DFT results

C₂Mn₅ (space group C2/c)
functional: DFT-r2SCAN
N(E_F): 0.37 per eV per atom

Rb₂SnTe₃ (space group P1̄)
functional: r²SCAN+rVV10
calculated lowest direct energy gap with spin–orbit effects: 1.43 eV

Ag₂AmKTe₄ (space group I4mm)
functional: r²SCAN+rVV10
N(E_F): 0.47 per eV per atom

AuPt₂Zn (space group R3̄m)
functional: DFT-r2SCAN
σ_abs/V for a small spherical nanoparticle in water at λ = 400–700 nm: 22 μm²/μm³
σ_abs/V for a small spherical nanoparticle in water at λ = 700–1350 nm: 4.0 μm²/μm³

Mn₃Ni (space group P4/mmm)
functional: DFT-r2SCAN
ħω_p (intraband, unscreened): 5.14 eV
smallest principal Drude plasma energy ħω_p: 4.77 eV
ħω of the lowest plasmon: 14.43 eV
solar-weighted absorptance of an optically thick sample: 45 %
visible transmittance T_vis at a film thickness of 10 nm: 32 %
width of the photon-energy range with hyperbolic dispersion: 0.00 eV

Fe₂O₆ScSn (space group P1), 119Sn Mössbauer parameters
functional: DFT-r2SCAN
Sn IS vs. CaSnO₃ or SnO₂: 0.21 mm/s
Mössbauer quadrupole splitting of tin: -0.30 mm/s
electric field gradient (EFG) V_zz at tin nuclei: 3.56 ×10²¹ V/m²
η_Q(Sn): 0.35

Al₄Eu (space group I4/mmm)
functional: DFT-r2SCAN
ħω_p (intraband, unscreened): 3.90 eV
smallest principal Drude plasma energy ħω_p: 2.91 eV
ħω of the lowest plasmon: 13.62 eV
solar-weighted absorptance of an optically thick sample: 40 %
visible transmittance T_vis at a film thickness of 10 nm: 16 %
width of the photon-energy range with hyperbolic dispersion: 0.00 eV

AgBr₆Ra₂ (space group P2₁/c)
functional: r²SCAN+rVV10
electric field gradient (EFG) V_zz at silver nuclei: -5.33 ×10²¹ V/m²
η_Q(Ag): 0.15
electric field gradient (EFG) V_zz at radium nuclei: 7.72 ×10²¹ V/m²
η_Q(Ra): 0.72

TiCoIrIn (space group F-43m)
functional: DFT-r2SCAN
B_0: 187 GPa

CsTlIn2Br8 (space group I-4)
functional: r²SCAN+rVV10
electric field gradient (EFG) V_zz at cesium nuclei: -0.21 ×10²¹ V/m²
η_Q(Cs): 0.00
modulus of the cesium nuclear quadrupole coupling e²Qq/h: 0.017 MHz
Cs NQR frequency ν_NQR (highest line): 0.004 MHz
electric field gradient (EFG) V_zz at thallium nuclei: 0.68 ×10²¹ V/m²
η_Q(Tl): 0.00

FeGaZn₂ (space group I4/mmm)
functional: DFT-r2SCAN
ħω_p: 3.12 eV
rms electron group velocity at E_F: 3.90 ×10⁵ m/s
resistivity–mean free path product (ρλ): 22.7 ×10⁻¹⁶ Ω m²
plasma frequency along the direction where it is lowest: 2.86 eV
largest principal plasma frequency: 3.24 eV
ρλ product along the best axis: 21.7 ×10⁻¹⁶ Ω m²

Pb2UTeO8 (space group P21/c)
functional: DFT-r2SCAN
shear modulus G: 44.1 GPa
E-modulus: 111 GPa
Poisson coefficient: 0.26
crystal density: 8.41 g/cm^3
bulk modulus of elasticity: 75.5 GPa
universal anisotropy index (5G_V/G_R + K_V/K_R − 6): 0.91

C19H17N3 (space group P-1)
functional: r²SCAN+rVV10
mean atomic volume: 9.1 Å³ per atom

BiGaO₆Te (space group P312)
functional: DFT-r2SCAN
formation energy: -1.49 eV atom⁻¹

IrLa₃NSe (space group P2₁/m)
functional: r²SCAN+rVV10
B_0: 49 GPa

RbUGeO5 (space group C2/c)
functional: r²SCAN+U
electric field gradient (EFG) V_zz at rubidium nuclei: 6.27 ×10²¹ V/m²
η_Q(Rb): 0.79
modulus of the rubidium nuclear quadrupole coupling e²Qq/h: 20.2 MHz
Rb NQR frequency ν_NQR (highest line): 11.1 MHz
electric field gradient (EFG) V_zz at germanium nuclei: -1.55 ×10²¹ V/m²
η_Q(Ge): 0.66

GeHfSi (space group Cmcm)
functional: DFT-r2SCAN
reflectivity (450 nm): 53 %
reflectivity (550 nm): 52 %
reflectivity (633 nm): 53 %
reflectivity (650 nm): 53 %

CmBN₂ (space group R3̄c)
functional: DFT-r2SCAN
Cm 6d orbital occupancy per atom: 1.4
center of gravity of occupied Cm 6d states relative to the valence band edge E_v: -2.69 eV
Cm 5f orbital occupancy per atom: 7.1
center of gravity of occupied Cm 5f states relative to the valence band edge E_v: -1.63 eV
2p-projected electron count per B site in the occupied bands: 1.3
centre of gravity of the occupied B 2p states with respect to the top of the valence band: -4.27 eV

In₄MgSn (space group C2/c)
functional: DFT-r2SCAN
mean atoms-in-molecules (AIM) basin volume for Mg: 8.5 Å^3
mean atoms-in-molecules (AIM) basin volume for In: 27.8 Å^3
mean atoms-in-molecules (AIM) basin volume for Sn: 34.3 Å^3

B₃Ba₃GaO₉ (space group R3̄)
functional: DFT-r2SCAN
C11: 144 GPa
C12: 57.8 GPa
C13: 65.6 GPa
C33: 208 GPa
C44: 47.8 GPa
C14: 0.9 GPa

anhydrous thallium alum (TlAl(SO₄)₂) (space group P3̄m1)
functional: DFT-r2SCAN
electric field gradient (EFG) V_zz at sulfur nuclei: -3.82 ×10²¹ V/m²
η_Q(S): 0.00
modulus of the sulfur nuclear quadrupole coupling e²Qq/h: 6.41 MHz
S NQR frequency ν_NQR (highest line): 3.20 MHz

Na₂PuScSe₄ (space group P2/m)
functional: r²SCAN+rVV10
b-axis hole effective mass: 0.25 m0
hole effective mass at 2 degrees from the crystallographic a direction: 0.79 m0
effective hole mass along a direction tilted 2° from the normal to the a–b plane: 13 m0

Ag2Zn (space group C2/c)
functional: DFT-r2SCAN
σ_abs/V for a small spherical nanoparticle in water at λ = 400–700 nm: 18 μm²/μm³
σ_abs/V for a small spherical nanoparticle in water at λ = 700–1350 nm: 1.3 μm²/μm³

GaI₆U (space group C2/m)
functional: r²SCAN+rVV10
mean atomic volume: 41.0 Å³ per atom